{"formula": "hexagonal NbW3S8", "sg": "#187", "case": "-2% biaxial strain parallel to (0001)", "xc": "PBE+D3(BJ)", "strain along the (0001) plane normal [%]": 0.601}
{"formula": "rhombohedral Pb4SnSe5", "sg": "#166", "case": "-0.5% biaxial strain parallel to (0001)", "xc": "PBEsol", "strain along the (0001) plane normal [%]": 0.537}